When the reaction Al(C2H5)2(acac)* → Al(C2H5)(acac)* + C2H5* on Al/Cu-terminated θ-CuAl2(101) (acac: acetylacetonate) is calculated with rev-vdW-DF2 (remark: this method missed its lab check; the saddle has no imaginary mode on a rigid slab; the surface itself rearranges; the barrier may be too low, as DFT didn't follow the whole path; the barrier may be far too high, as the path may not begin at the reactant's lowest pose), the forward barrier E_a,fwd, referenced to the adsorbed reactant is 1.00 eV and the transition-state energy referenced to the vapour-phase reactant is -0.23 eV. When Ni (No. 225) (pure shear stress on the (110) plane in the [001] direction) is calculated with DFT-PBEsol (remark: past the first instability in PBEsol), the ε_⊥ (normal to the slip plane) at shear strain γ = 17.5% is 0.1 %, the ε_⊥ (normal to the slip plane) at shear strain γ = 21% is 0.2 %, the ε_⊥ (normal to the slip plane) at shear strain γ = 24.5% is 0.3 %, the ε_⊥ (normal to the slip plane) at shear strain γ = 28% is 0.2 %, the ε_⊥ (normal to the slip plane) at shear strain γ = 30% is -0.3 % and the ε_⊥ (normal to the slip plane) at shear strain γ = 31.5% is -0.8 %. We ran optB86b-vdW on r2SCAN geometries on Rh solute in TiC (No. 225) (rich limits from the elemental reference phases or the onset of spontaneous vacancy formation, neglecting secondary compound phases) (remark: the same calculation in r2SCAN missed its lab check) and found that its activation energy for C-vacancy-mediated diffusion at equilibrium under Ti-rich conditions, referenced to the most stable site is 3.65 eV and its Q (V_C mechanism, equilibrium, C-rich, from the most stable site) is 6.23 eV. We ran DD-PBE0 on HSE06 geometries on rhenium replacing aluminum in corundum (Al2O3) (charge +1, spin 3/2, about C3 symmetry, nucleus: Re with 6 O at 1.98 to 2.02 Å, part of the defect and with the most spin) and found that its N↑ − N↓ in the atom's Voronoi cell is 2.293 electrons. When the gas-phase reaction of Mo(CH2CHCHCH2)2 with H2O giving the oxidative-addition product MoH(CH2CHCHCH2)2(OH) is calculated with transition-state theory with Eckart tunneling on PBE0-D3(BJ)//ωB97X-D3(BJ) (remark: the same calculation in ωB97M-V missed its lab check on rates; needs a change of spin, so may be far slower; another path, which needs no crossing of spins, may set the rate; may be far slower at low pressure), the log10 k_HPL (singlet pathway, T = 100 °C, k in cm³/molecule/s) is -23.5, the log10 k_HPL (singlet pathway, T = 200 °C, k in cm³/molecule/s) is -21.7, the log10 k_HPL (singlet pathway, T = 300 °C, k in cm³/molecule/s) is -20.5 and the log10 k_HPL (singlet pathway, T = 400 °C, k in cm³/molecule/s) is -19.5. When In on Zn's site next to interstitial H in wurtzite ZnO (P63mc) (net spin 1 μB at charge +1 and 0 μB at charge 0, in a metastable form at charge +1) is calculated with DFT-r2SCAN (remark: one charge is never the lowest (negative U); the pair isn't bound at some charges; this method missed its lab check), the donor level (+/0) above E_v is 0.44 eV and the donor level (+/0) below E_c is 0.82 eV. We ran DFT-HSE06 on a pair made of magnesium replacing zirconium and carbon replacing oxygen in monoclinic ZrO2 (charge +1, spin 1/2, on the O site with 3 Zr at a mean 2.09 Å, about C1 symmetry, nucleus: Mg with 4 O at 1.95 to 2.05 Å and 1 C at 2.10 Å, part of the defect, 2.1 Å from the atom with the most spin) (remark: this charge is never the stable one) and found that its N↑ − N↓ in the atom's Voronoi cell is 0.078 electrons, its site-projected net spin of s character (PAW sphere) is 0.018 electrons, its p-orbital spin population in the atom's PAW sphere is 0.017 electrons and its integrated d spin density inside the atomic PAW sphere is 0.007 electrons. We ran PBEsol on HSE06 geometries on a pair made of titanium replacing hafnium and magnesium replacing hafnium in monoclinic HfO2 (charge -1, spin 1/2, about C1 symmetry, nucleus: Ti with 7 O at 1.78 to 2.40 Å, part of the defect, 4.2 Å from the atom with the most spin) (remark: this charge is never the stable one) and found that its N↑ − N↓ in the atom's Voronoi cell is -0.001 electrons.